| crystal | symmetry | theory | result |
|---|---|---|---|
| K2Rh2SnO6 | C2/m | r²SCAN | energy offset between the first and second valence bands 0.04 eV |
| PdAg₂Au₄ | Cmmm | r²SCAN | reflectance (λ = 450 nm) 53 %; reflectance (λ = 550 nm) 65 %; reflectance (λ = 633 nm) 70 %; reflectance (λ = 650 nm) 71 % |
| CaBi₂O₄ | Fdd2 | HSE06 | calculated E_g^dir 2.28 eV; calculated electronic band gap E_g with SOC included 1.50 eV; calculated spin-orbit-corrected direct band-gap energy 1.80 eV |
| V4Mn5Fe | P4/mmm | r²SCAN | wavelength of the dip in reflectivity 610 nm; reflectance at the dip 46 % |